Calculated properties

cubic AlMg<sub>4</sub>O<sub>8</sub>Ta (space group F-43m), tungsten dopant on a tantalum site (WTa), sublattice concentration 1/4 by r2SCAN+rVV10 → net spin magnetisation per cell 1 μ_B, largest on-site spin moment 0.482 μ_B
hexagonal Br<sub>3</sub>FrMn (space group P6<sub>3</sub>/mmc), neutral vacancy on the bromine sublattice (VBr), 30 atoms per supercell by PBEsol (remark: not the ground state) → net spin magnetisation per cell 29 μ_B, largest on-site spin moment 4.346 μ_B